When the reaction O-H* + InMe3 → O-InMe2* + CH4 (first ligand exchange) on β-Si$_{3}$N$_{4}$(0001) surface with 6.0 OH/nm² and 6.0 NH/nm² (simulation box cross-sectional area: 1.50 nm2) is calculated with transition-state theory on HSE06-D3(BJ)//r2SCAN+rVV10 with a CCSD(T) cluster correction (remark: r2SCAN+rVV10 missed its lab check on barriers), the decadic logarithm of the unimolecular rate constant (s⁻¹) for reaction of the adsorbed complex at 300 °C is 7.3 and the decadic logarithm of the unimolecular rate constant (s⁻¹) for reaction of the adsorbed complex at 400 °C is 8.2.
We ran DFT-r2SCAN on the As-C pair (As$_{\mathrm{Ga}}$–C$_{\mathrm{As}}$) in cubic gallium arsenide (charge state -1) and found that its q$_{Bader}$(Ga) averaged over 3 atoms 4.3 Å from the defect center is 0.66 e and its q$_{Bader}$(As) averaged over 3 atoms 4.7 Å from the defect center is -0.67 e.
When an ordered monolayer of the thiol C6H5F9S (R-SH → RS* + ½ H2, R = 1H,1H,2H,2H-perfluorohexyl) on bare Ir(111) (2.62 molecules per nm², 1 per cell) is calculated with optB88-vdW on rev-vdW-DF2 geometries (remark: not checked against measurements; noisy by about 0.05 eV), the surface work function prior to functionalisation is 5.77 eV.
We ran DFT-HSE06 on the In-Mn pair (In$_{\mathrm{Ga}}$–Mn$_{\mathrm{Ga}}$) in wurtzite gallium nitride (space group P6$_{3}$mc) (charge 0, spin 2, about Cs symmetry, nucleus: Ga with 4 N at 1.94 to 1.96 Å, 3.13 Å from the atom with the most spin, mean of 2 alike) and found that its nuclear quadrupole coupling constant (NQCC) of gallium-69 is 5.04 MHz, its electric field gradient asymmetry parameter is 0.42, its Voronoi spin population of the atom is 0.003 electrons, its s-orbital spin population in the atom's PAW sphere is 0.002 electrons and its l = 1 component of the spin population in the atom's PAW sphere is 0.002 electrons.
When wurtzite Zn$_{0.67}$Mg$_{0.33}$O with aluminum substituted on 8.33% of cation sites and a compensating cation-vacancy concentration of 4.17% of cation sites (σ = 0, single SQS configuration, Zn$_{26}$Mg$_{16}$Al$_{4}$O$_{48}$) is calculated with HSE06 on r2SCAN+rVV10 geometries (remark: this method missed its lab check), the theoretical bandgap energy (counting any defect levels) is 2.88 eV.
When a Mg-on-Al substitution (Mg$_{\mathrm{Al}}$) in theta-alumina (Al site with O coordination number 6 and average bond distance 1.93 Å, supercell moment 1 μB for charge 0, 0 μB for charge -1) is calculated with DFT-HSE06, the (0/-) level relative to the valence band maximum is 0.58 eV and the (0/-) level's depth below the conduction band minimum is 6.00 eV. In the lab, Al2O3 (phase not stated) shows a defect level above the valence band of 0.7 eV (for Mg, acceptor on Al site, hole release energy) and a defect level above the valence band of 0.7 eV (for Mg, acceptor, Al site, hole emission energy, thermal annealing kinetics).
When (CH3)2NNH2* → CH3N(CH2)NH2* + H* on Rh(111) with 2.5 nm⁻² of preadsorbed N,N'-dimethylacetamidinate (1.57 nm² cell, Me-amd: N,N'-dimethylacetamidinate) is calculated with harmonic transition-state theory on RPBE//rev-vdW-DF2 (remark: any barrier to entering the layer is left out; may be too fast, as any rise to the separated fragments isn't counted), the log10 of the reactive sticking probability at 300 °C, assuming no blocking by the layer is -20.5.
When a surface Mo atom (bonded to H, O and 10 Mo; 1.1 Å below the adsorbate-free surface's top heavy atom) beside intact adsorbed SiH3(NMe2) on (110) surface of molybdenum with a 2×1 superstructure of oxygen in threefold hollows at half-monolayer coverage (surface coverage 0.89 nm⁻²) is calculated with RPBE ΔSCF on r2SCAN+rVV10 geometries (remark: its lab check passed, but had no case like this; at best metastable, as a reacted form is lower), the E$_{B}$(Mo 3d5/2) (E$_{F}$ = 0, calibrated to one experimental line) is 227.99 eV and the Mo 3d5/2 binding energy shift relative to the substrate peak is 0.10 eV.
We ran HSE06-D3(BJ)//r2SCAN+rVV10 on the ligand transfer F* + B(CH3)3 → CH3* + BF(CH3)2, which hands CH3 to a top Mg atom (originally bonded to 5 F) on MgF$_{2}$ (110) (periodic surface cell, 1.58 nm² in area) (remark: not checked against measurements; the product has a lower form) and found that its reaction energy at infinite separation of both reactants and products is 2.33 eV and its ΔE$_{des}$ of the gaseous product is 1.08 eV.
When a Pt-on-Ta substitution (Pt$_{\mathrm{Ta}}$) in ferroelectric lithium tantalate is calculated with r2SCAN with HSE06 band edges (remark: spin-orbit coupling matters here, and is left out; less sure for a partly filled d or f shell; the host's gap is unsure), the (0/-) level relative to the valence band maximum is 1.81 eV, the (0/-) level's depth below the conduction band minimum is 3.63 eV, the (-/2-) level relative to the valence band maximum is 4.20 eV, the (-/2-) level's depth below the conduction band minimum is 1.24 eV, the (2-/3-) level relative to the valence band maximum is 4.52 eV and the (2-/3-) level's depth below the conduction band minimum is 0.92 eV.
We ran DFT-r2SCAN on Hf-substituted R3m InGaZnO$_{4}$ (Zn-site fraction 4%, dopant density 4.9×10²⁰ cm⁻³) (crystalline, Ga and Zn in distinct layers, ordered neutral dopants, lattice constants fixed at pristine r2SCAN values, SOC neglected) (remark: not checked against measurements) and found that its dopant scattering strength for electrons 0.80 eV from the band edge at scattering vector 0.50 Å⁻¹, as rms matrix element times cell volume is 61 eV Å³.
When an In atom (bonded to 5 O; 3.90 Å from the defect) at an O vacancy holding two H (charge +2; as one H on metal and a hydroxyl; the missing O was bonded to 3 In and 1 Ga; nearest metals In at 2.1 Å, In at 2.2 Å, Ga at 2.4 Å, In at 2.4 Å and Ga at 3.7 Å) in a-InGaZnO (In:Ga:Zn = 3:2:1) is calculated with HSE06 on r2SCAN geometries (remark: such values missed their lab check, which had only other elements; a learned potential made the glass), the C_Q (e²qQ/h) of ¹¹⁵In is -89 MHz.
We ran binary-encounter-Bethe (BEB) theory on G0W0 levels//ωB97X-D3(BJ) on gaseous Ge(O)H (name: hydridooxogermanium) (remark: this method missed its lab check) and found that its peak value of the total electron ionisation cross-section Q$_{ion}$ is 5.63 Å².
When an In atom (neighbours O at 2.10, 2.15, 2.16 and 2.23 Å; H at 1.86 Å; nearest metal Zn at 3.10 Å; 1.86 Å from the defect) at an O vacancy holding one H (charge 0; as H on metal; the missing O was bonded to 3 In; nearest metals In at 2.1 Å, In at 2.1 Å, In at 2.2 Å, In at 3.1 Å and Zn at 3.5 Å) in a-In-Zn-O (cation ratio In:Zn = 5:1) is calculated with DFT-r2SCAN (remark: not checked against measurements; a learned potential made the glass; the structure isn't a minimum in HSE06; it may ionize in a larger cell; this method's Ga and In couplings were 30 to 70% too small in two measured radicals; the isotropic part lacks core polarization; this form is never the stable one in HSE06), the ¹¹⁵In isotropic hyperfine coupling constant is 236 MHz, the ¹¹⁵In hyperfine coupling tensor principal component (smallest in magnitude) is 225 MHz, the principal value of A(¹¹⁵In) with the second-largest magnitude is 225 MHz and the strongest principal hyperfine coupling to the indium-115 nucleus is 257 MHz.
When the reaction Sn(tfac)2* + F* + Htfac(g) → Sn(tfac)3* + HF(g) (tfac = trifluoroacetylacetonate) at a top Sn atom (originally bonded to 5 O and 1 F) on fluorinated rutile SnO$_{2}$(110) surface with F coverage of 9.3 nm⁻² (periodic surface cell, 1.29 nm² in area) is calculated with rev-vdW-DF2//r2SCAN+rVV10 (remark: not checked against measurements; a state may be metastable; crowded by its periodic images; sensitive to the slab's thickness), the ligand-uptake reaction energy is -0.07 eV.
We ran DFT-r2SCAN on an O atom (bonded to 3 Ga; 3.41 Å from the defect) at an O vacancy (charge 0; the missing O was bonded to 3 Ga; nearest metals Ga at 1.5 Å, Ga at 1.7 Å, Ga at 2.4 Å, Ga at 3.1 Å and Ga at 3.4 Å) in a-Ga-Zn-O (cation ratio Ga:Zn = 5:1) (remark: such values missed their lab check; a learned potential made the glass) and found that its ¹⁷O quadrupolar coupling constant C_Q is 4.84 MHz and its quadrupolar asymmetry parameter η$_{Q}$ is 0.32.
When the gas-phase dissociation MoO2(NEtMe) → MoO(NEtMe) + O is calculated with CCSD(T)//ωB97X-D3(BJ) (remark: not checked against measurements; some of this molecule's thresholds have a large triples correction), the bond strength (BDE, 0 K) is 6.75 eV.
We ran rev-vdW-DF2 on a single hydrogen atom adsorbed on a suspended BiOCl monolayer (remark: the same atoms are lower as another defect; not checked against measurements) and found that its binding energy of the free neutral atom to the sheet (positive if bound) is 0.12 eV.
We ran RPBE on diffusion of the F interstitial or interstitialcy in bulk WC-type TaN (remark: not checked against measurements) and found that its barrier to migration is 3.36 eV.
When the ligand transfer F* + GeCl4 → Cl* + GeFCl3, which hands Cl to a top Si atom (originally bonded to 3 O and 1 F) on amorphous-phase SiO$_{2}$, θ(F) = 4.1 nm⁻² (periodic surface cell, 1.45 nm² in area) is calculated with ωB97M-V//r2SCAN+rVV10 with a CCSD(T) cluster correction (remark: r2SCAN+rVV10 missed its lab check on barriers; one patch of a glass that a learned potential made; the surface is metastable, as it has a lower form), the barrier height measured from the adsorbed state is 2.35 eV, the transition-state energy relative to the separated reactants is 1.78 eV, the reverse activation energy from the adsorbed products is 1.25 eV and the overall barrier including desorption (largest rise from any state to a later one) is 2.35 eV.
We ran r2SCAN+rVV10 with HSE06 band edges on a B-on-Sb substitution (B$_{\mathrm{Sb}}$) in BiSbTe$_{3}$ (space group P2/m) (atomically ordered alloy) (remark: a further charge may be stable; this method missed its lab check) and found that its only stable charge state is 0.00 e.
We ran DD-PBE0 on HSE06 geometries on W on Hf's site in HfZrO4 (space group Pc) (polar orthorhombic phase, Hf and Zr in alternate (001) planes, charge -1, spin 3/2, about C1 symmetry, nucleus: W with 6 O at 2.06 to 2.21 Å, part of the defect and with the most spin) (remark: transition-metal guests' couplings missed their lab check; the orbital term is left out, and may be large; the isotropic part lacks core polarization) and found that its axial hyperfine parameter b for ¹⁸³W (with A∥ = a + 2b) is -2.77 MHz.
We ran LDA on r2SCAN+rVV10 geometries on a shorted capacitor of polar (Pca21) Hf0.5Zr0.5O2 (001) between Ti-ended TiN(111) electrodes (8 cation planes thick, ordered alloy, rock-salt TiN strained to fit the film, single domain, polarization counted from cubic fluorite, with Si in place of all the outermost cations at its top interface) (remark: not checked against measurements; an interface reacted; such voltages were far off in lab checks, mostly with the wrong sign) and found that its built-in potential V$_{bi}$ (n-type Schottky barrier at the top electrode minus that at the bottom, at D = 0) is 0.44 V.
We ran HSE06 ΔSCF on r2SCAN+rVV10 geometries on an O atom (bonded to 2 Si of the surface) of reacted N2O (split into N2 (with no bond to the surface) and O (on Si)) on Si$_{0.5}$Ge$_{0.5}$(100) with Si–OH and Ge–H on every dimer, alternating sides along the dimer row (surface coverage 0.82 nm⁻²) (remark: one random arrangement of the alloy; other products may be lower) and found that its E$_{B}$(O 1s) (adsorbate-free surface E$_{vac}$ = 0, calibrated to one experimental line) is 535.57 eV.
We ran LAK on r2SCAN geometries on an O atom (bonded to 1 In and 3 Zn; 3.86 Å from the defect) at an O vacancy holding one H (charge +1; as H on metal; the missing O was bonded to 2 In and 2 Zn; nearest metals Zn at 2.0 Å, In at 2.2 Å, Zn at 2.3 Å, In at 2.4 Å and In at 2.8 Å) in a-In-Zn-O (cation ratio In:Zn = 1:5) (remark: such values missed their lab check; a learned potential made the glass; the sign means little, as η is near 1) and found that its ¹⁷O quadrupolar coupling constant C_Q is 2.98 MHz.
When an O atom (neighbours Ga at 1.93 Å (which has 3 O), Ga at 1.93 Å (4 O), Zn at 1.96 Å (4 O), In at 2.53 Å (6 O); 2.78 Å from the defect) at an O vacancy holding one H (charge +1; as H on metal; the missing O was bonded to 1 In, 2 Ga and 1 Zn; nearest metals Ga at 1.8 Å, In at 2.3 Å, Ga at 2.8 Å, Zn at 2.9 Å and Zn at 3.2 Å) in a-InGaZnO (In:Ga:Zn = 1:4:1) is calculated with HSE06 ΔSCF on r2SCAN geometries (remark: not checked against measurements; a learned potential made the glass; without the cell's charged background, about 0.2 eV higher per unit of positive charge), the O 1s core-level shift (CLS) from the mean O binding energy in the pristine film is 0.79 eV.
When Hf diffusing by the vacancy mechanism in tungsten disilicide (space group I4/mmm) (occupying the W lattice site, associated with a missing W atom) is calculated with RPBE on r2SCAN geometries (remark: the same calculation in r2SCAN missed its lab check; may not be converged with the cell's size; an upper bound), the activation energy of diffusion at a fixed vacancy concentration is 6.36 eV.
We ran DFT (LDA) on Mg-Zr co-doped h-BN-like AlN (8.33% Mg, 8.33% Zr of cation sites), constrained to be planar (ε$_{xx}$ = ε$_{yy}$ = +3% referred to the wurtzite phase's (0001) plane, one SQS realization, Al$_{40}$Mg$_{4}$Zr$_{4}$N$_{48}$) (remark: not checked against measurements) and found that its unit-cell dimension a is 3.253 Å and its cell length c is 4.292 Å.
When a Ga atom (neighbours O at 1.88, 1.91, 1.94, 1.95 and 2.04 Å; nearest metal Ga at 3.13 Å) in a-In-Ga-O (cation ratio In:Ga = 1:5) (defect-free, melt-quenched sample 3) is calculated with HSE06 ΔSCF on r2SCAN geometries (remark: not checked against measurements; a learned potential made the glass), the Ga 2p core-level shift (CLS) from the mean Ga binding energy in the pristine film is 0.00 eV.
When the reaction Ca* + 2 Htfac(g) → Ca vacancy holding 2 H + Ca(tfac)2(g) (tfac = trifluoroacetylacetonate) at a top Ca atom (originally bonded to 5 O) on bare CaO(100) surface (periodic surface cell, 1.37 nm² in area) is calculated with r2SCAN+rVV10 (remark: this method missed its lab check on which materials etch), the net reaction energy per atom removed is -0.74 eV.
When polar orthorhombic (Pca21) HfO2 with Ca on 3.12% of the cation sites and Ta on 6.25% of the cation sites (stress-free, one quasi-random Hf29Ta2CaO64 cell, uniform polarization reversal with the polar and spacer layers swapping roles) is calculated with r2SCAN+rVV10 (remark: not checked against measurements; another path to the same state is lower), the activation barrier for ferroelectric switching is 83.0 meV per formula unit.
When the band of the skeletal bend at Mo bonded to Cl, Ge and two O (one mode per cell) at the reacting site after the step Ge-H* + MoO2Cl2 → Ge-MoO2Cl* + HCl on H-passivated Ge(111) surface with one H bonded to each top-layer Ge (computational cell 1.2 nm² in area) is calculated with DFT-PBEsol (remark: not checked against measurements; the product may have lower forms), the infrared band strength per cell for out-of-plane polarisation is 1.0 km/mol.